* a-InGaZnO₄ (cooling rate 270 K/ps), Ga atom (with a share of the trapped electrons; neighbours O at 1.87, 1.91 and 1.91 Å; nearest metal In at 2.88 Å; 1.59 Å from the defect) at an O vacancy (charge 0; the missing O was bonded to 2 In, 1 Ga and 1 Zn; nearest metals Ga at 1.6 Å, In at 1.9 Å, Zn at 2.0 Å, In at 2.3 Å and In at 3.6 Å): r²SCAN (remark: a learned potential made the glass) increase in s-electron count within the atomic sphere relative to the same atom without the defect 0.07
* methylated a-SiO₂ representing SiOCH, with surface densities of 2.8 nm⁻² for Si-CH₃ and 1.4 nm⁻² for OH, pinacolborane adsorbed, 1.45 nm² surface unit cell: transition-state theory on ωB97M-V//r2SCAN+rVV10 (remark: not checked against measurements; one patch of a glass that a learned potential made; the slab may have a lower form) E_a(molecular desorption, 250 °C) in the Arrhenius rate law 0.72 eV, decadic logarithm of the molecular desorption rate constant in s⁻¹ at 150 °C 8.8, decadic logarithm of the molecular desorption rate constant in s⁻¹ at 250 °C 10.4, decadic logarithm of the molecular desorption rate constant in s⁻¹ at 350 °C 11.5, decadic logarithm of the molecular desorption rate constant in s⁻¹ at 450 °C 12.3